Formula, Space group, Functional, Optical reflectivity R at 450 nm [%], Optical reflectivity R at 550 nm [%], Optical reflectivity R at 633 nm [%], Optical reflectivity R at 650 nm [%]
Sr2LaY, P4mm, r2SCAN meta-GGA, 59, 60, 60, 59
CuAg2Zn3, C2/m, r2SCAN meta-GGA, 67, 71, 76, 76
LaScAgGa, F-43m, r2SCAN meta-GGA, 48, 42, 50, 52
Ag3Sb, Pmmn, r2SCAN meta-GGA, 60, 60, 58, 57